First-principles data

Within HSE06, RuTeSe in Pmn2_1, #31 is found to have a calculated E_gap of 1.23 eV.